Formula, Symmetry, Case, Functional, Volume [Å³ per atom]
Fe-Pt-Ni compound Fe3Pt2Ni5, C2/m, "(001) biaxial strain, ε = +1.5%", DFT (PBE), 12.4